Within DFT (r2SCAN), a Ga atom (neighbours O at 1.83, 1.85 and 1.86 Å; nearest metal Zn at 2.88 Å; 1.85 Å from the defect) with the most spin in its sphere at an O vacancy (charge +1; the missing O was bonded to 1 In, 1 Ga and 2 Zn; nearest metals Ga at 1.9 Å, Zn at 2.0 Å, Zn at 2.3 Å, In at 2.8 Å and Ga at 3.5 Å) in amorphous phase of In-Ga-Zn-O with 1:3:6 cation stoichiometry (remark: a learned potential made the glass; this form is never the stable one in HSE06) is found to have a net s spin on the atom (in its PAW sphere) of 0.052 electrons, a net p spin on the atom (in its PAW sphere) of 0.075 electrons and a net d spin on the atom (in its PAW sphere) of 0.013 electrons.
Within r2SCAN+rVV10, single Cr atom on suspended single-layer 1T-ZrS2 with one V_S in the top face (at the saddle point for penetration through the sheet) is found to have a height above the sheet's mid-plane of -0.34 Å, a Bader charge of Cr of 0.71 e, a Hirshfeld moment of Cr of 3.44 μB, a net spin moment of 2 μB, a shortest Cr-S distance of 2.34 Å and a shortest Cr-Zr distance of 2.65 Å.
a Ga dangling bond (backed by three N) near the interface of HfO2 on GaN(0001) (0.7 Å into the GaN from interface 1, the Ga face, (0001), of GaN against HfO2) was studied in TASK (remark: one site in one model; shallow levels aren't counted), where its stable charge with the Fermi level at the VBM of GaN equals 1 e and its stable charge with the Fermi level at the CBM of GaN equals -1 e.
An O atom (neighbours Ga at 1.87 Å (which has 4 O), In at 2.09 Å (4 O), In at 2.14 Å (5 O); 2.57 Å from the defect) at an O vacancy holding one H (charge 0; as H on metal; the missing O was bonded to 2 In, 1 Ga and 1 Zn; nearest metals In at 1.9 Å, In at 2.0 Å, In at 2.6 Å, In at 2.8 Å and Ga at 3.4 Å) in amorphous phase of In-Ga-Zn-O with 2:3:1 cation stoichiometry was studied in HSE06 on r2SCAN geometries (remark: not checked against measurements; a learned potential made the glass; this form is never the stable one in HSE06), where its isotropic ¹⁷O hyperfine coupling equals -64.8 MHz, its principal ¹⁷O hyperfine value (smallest in size) equals -50.4 MHz, its principal ¹⁷O hyperfine value (middle in size) equals -50.5 MHz and its principal ¹⁷O hyperfine value (largest in size) equals -93.4 MHz.
P-doped Si3Ge (P-4m2, 2.08% of Si sites substituted, 7.5×10²⁰ cm⁻³) (ordered alloy, periodic array of neutral dopants, site beside 4 Si, at the undoped r2SCAN lattice, site symmetry -42m, no spin-orbit coupling) was studied in HSE06 on r2SCAN geometries (remark: not checked against measurements; another form is close in energy, and other methods may prefer it), where its Fermi level above the conduction band edge (undoped host with as many electrons in rigid bands) equals 0.404 eV and its density of states at the Fermi level (undoped host with as many electrons in rigid bands) equals 4.1e+21 per eV per cm³.
Within HISS, Zn on Si's site in alpha-quartz SiO2 (P3221) (net spin 1 μB at charge -1 and 0 μB at charge -2) (remark: the carrier changes its orbital on the way; such barriers missed their lab check, and real ones can be far lower) is found to have a classical capture barrier from the configuration-coordinate curves (electron capture at charge -1) of 1.71 eV, a Marcus capture barrier (electron capture at charge -1) of 2.32 eV and a Marcus capture barrier (hole capture at charge -2) of 0.99 eV.
bulk GaAs (F-43m) in which 3.7% of the gallium sites are occupied by silicon (impurity density 8.1×10²⁰ cm⁻³) (periodically doped with neutral impurities, r2SCAN cell parameters from before doping, excluding SOC) was studied in DFT (r2SCAN) (remark: the same calculation in HSE06 missed its lab check; the sampled k-points may miss some valleys), where its Fermi level above the valence band edge equals 1.622 eV, its rise of the absorption edge equals 0.739 eV, its optical effective mass of the electrons equals 0.206 m_e and its unscreened plasma energy equals 2.33 eV.
Within r2SCAN-D4//ωB97X-D3(BJ), the gas-phase dissociative electron attachment e⁻ + ZnEt(OEt) → Zn(OEt)⁻ + C2H5 (remark: not checked against measurements) is found to have a thermochemical threshold energy at 0 K of 1.12 eV.
Within transition-state theory on rev-vdW-DF2//r2SCAN+rVV10, tetrakis(dimethylamido)hafnium adsorbed on a full inhibitor layer of butanal (bound by butanal → C4H7O* + H*; 3.8 per nm²) on bare (001) face of TiSi2 in the C54 structure (Strukturbericht notation) (simulation cell cross-section 1.57 nm²) (remark: not checked against measurements; the inhibitors move aside, over an unknown barrier; the slab has a lower form; with estimated vibrations) is found to have a Arrhenius activation energy of molecular desorption (250 °C) of 0.77 eV, a log10 of the rate constant of molecular desorption in s⁻¹ (150 °C) of 9.9, a log10 of the rate constant of molecular desorption in s⁻¹ (250 °C) of 11.7 and a log10 of the rate constant of molecular desorption in s⁻¹ (350 °C) of 12.9.
Within B3LYP-D4/C-PCM, the aqueous cleavage of the Si-N bond of Si(CH3)(OH)2-NHSiH3 (a cluster model of SiCN) by HF2⁻ (3 further explicit waters, etchant at 1 mol/L, associative path) (remark: this method missed its lab check; ωB97M-V's Si-N barriers are far below those from measured etch rates) is found to have a Gibbs energy rise at 25 °C (between the two points that set ωB97M-V's barrier) of 64.9 kJ/mol.
The reaction O-H* + hexyne → O-(hexyne·H)* (hexyne = 3-hexyne) on OH- and NH-terminated β-Si3N4(0001) (6.0 OH/nm², 6.0 NH/nm²) (1.50 nm² supercell, gas pressure 10 Pa) was studied in transition-state theory on optB88-vdW//r2SCAN+rVV10 (remark: r2SCAN+rVV10 missed its lab check on sticking probabilities; the slab has a lower form), where its log10 of the net rate per site in s⁻¹, ignoring competing reactions (150 °C) equals -11.5, its log10 of the net rate per site in s⁻¹, ignoring competing reactions (250 °C) equals -9.3, its log10 of the net rate per site in s⁻¹, ignoring competing reactions (350 °C) equals -7.8 and its log10 of the net rate per site in s⁻¹, ignoring competing reactions (450 °C) equals -6.7.
the reaction Rh(acac)(CO)2(g) → Rh(s) + 3/2 C2H2(g) + 4 CO(g) + 2 H2(g) (acac: acetylacetonate) was studied in rev-vdW-DF2 (remark: this method missed its lab check, putting depositions too far uphill), where its electronic reaction energy equals 8.03 eV, its reaction free energy with each gas at 1 bar (200 °C) equals 2.73 eV, its reaction free energy with each gas at 1 bar (300 °C) equals 1.80 eV and its reaction free energy with each gas at 1 bar (400 °C) equals 0.86 eV.